Computed values

crystal & system & functional & remark & H − HWZ [meV atom⁻¹] \\
\hline
rock-salt cadmium(II) sulfide & at p = 3 GPa & revPBE & doubtful: it includes the strain energy of another functional's geometry & 68.72 \\